Simulation summary

Compound; Space group; System; Theory; Result
Sb2Te3 (antimony tritelluride); -; Te knock-on, tetradymite structure, site with 6 Sb neighbours, 140 atoms, T = 0 K, r2SCAN+rVV10 lattice, knock-on along [-0.35 1 -0.65 0.03] at 36° to the closest bond direction, path passing 0.9 Å from the Te atom 4.2 Å ahead, one run, E_PKA = 10.9 eV; r²SCAN molecular dynamics; "distance of the primary knock-on atom (PKA) from its initial position at 880.35 fs 0.31 Å; distance of the primary knock-on atom (PKA) from its initial position at 1322.85 fs 0.09 Å"
GaInAs2; -; In knock-on, CuAu-ordered zinc-blende lattice, recoiling atom coordinated by 4 As, 144-atom supercell at 0 K, launched roughly 3° away from [100] (56° from the nearest bonded neighbour), 1.9 Å impact parameter on the As atom 4.5 Å ahead, one trajectory, recoil energy 18.8 eV; r²SCAN molecular dynamics; distance of the primary knock-on atom (PKA) from its initial position at 835.47 fs 5.79 Å
AlSb (aluminium antimonide); F-43m; Al knock-on, E_PKA = 11.9 eV, one run, T = 0 K, 144 atoms, CN = 4 (Sb), initial velocity ≈3° off [110] and 38° off the PKA→bonded neighbor vector, impact parameter b = 0.2 Å to Al 4.4 Å ahead; r²SCAN molecular dynamics; "distance of the primary knock-on atom (PKA) from its initial position at 406.05 fs 7.01 Å; distance of the primary knock-on atom (PKA) from its initial position at 610.58 fs 5.86 Å; distance of the primary knock-on atom (PKA) from its initial position at 914.6 fs 4.04 Å; distance of the primary knock-on atom (PKA) from its initial position at 1367.49 fs 4.07 Å"
SiO2 (silicon(IV) oxide); -; Si knock-on, α-quartz type, 4-fold O coordination, 180 atoms per supercell, 0 K, a single 35.7 eV knock-on event about 3° off [11-20], at 56° to the vector to a bonded atom, aimed 0.3 Å wide of the Si atom 4.9 Å downrange; r²SCAN molecular dynamics; "distance of the primary knock-on atom (PKA) from its initial position at 3.59 fs 0.55 Å; distance of the primary knock-on atom (PKA) from its initial position at 5.06 fs 0.76 Å; distance of the primary knock-on atom (PKA) from its initial position at 7.37 fs 1.07 Å; distance of the primary knock-on atom (PKA) from its initial position at 11.52 fs 1.60 Å; distance of the primary knock-on atom (PKA) from its initial position at 16.96 fs 2.22 Å; distance of the primary knock-on atom (PKA) from its initial position at 24.45 fs 2.90 Å"